formula; space group; method; remark; energy of mixing from Y5Si2O12 and La5Si2O12 in the C2/m structure [meV/atom]
La4YSi2O12; Cm; WC; doubtful: it includes the strain energy of another functional's geometry; 4.820